Simulation summary

1. gaseous LaH2(OH), name: dihydrido(hydroxo)lanthanum: binary-encounter-Bethe (BEB) theory on G0W0 levels//ωB97X-D3(BJ) (remark: not checked against measurements) electron-impact TICS at 10 eV 0.670 Å², electron-impact TICS at 12 eV 1.83 Å², electron-impact TICS at 15 eV 3.54 Å², electron-impact TICS at 20 eV 5.65 Å², electron-impact TICS at 30 eV 7.92 Å², electron-impact TICS at 50 eV 9.59 Å²
2. gaseous AgH, name: silver monohydride: binary-encounter-Bethe (BEB) theory on G0W0 levels//ωB97X-D3(BJ) (remark: not checked against measurements) electron-impact TICS at 10 eV 0.168 Å², electron-impact TICS at 12 eV 0.535 Å², electron-impact TICS at 15 eV 1.44 Å², electron-impact TICS at 20 eV 2.91 Å², electron-impact TICS at 30 eV 4.69 Å², electron-impact TICS at 50 eV 6.04 Å²
3. gaseous Mo(NtBu)2Me2, name: bis(tert-butylimido)dimethylmolybdenum: binary-encounter-Bethe (BEB) theory on G0W0 levels//ωB97X-D3(BJ) (remark: not checked against measurements) electron-impact TICS at 10 eV 0.472 Å², electron-impact TICS at 12 eV 1.97 Å², electron-impact TICS at 15 eV 6.29 Å², electron-impact TICS at 20 eV 15.7 Å², electron-impact TICS at 30 eV 28.7 Å², electron-impact TICS at 50 eV 38.8 Å²
4. gaseous Pd(OH)(Me-amd), name: (N,N'-dimethylacetamidinato)(hydroxo)palladium: binary-encounter-Bethe (BEB) theory on G0W0 levels//ωB97X-D3(BJ) (remark: not checked against measurements) electron-impact TICS at 10 eV 0.640 Å², electron-impact TICS at 12 eV 1.92 Å², electron-impact TICS at 15 eV 4.39 Å², electron-impact TICS at 20 eV 9.51 Å², electron-impact TICS at 30 eV 16.8 Å², electron-impact TICS at 50 eV 23.1 Å²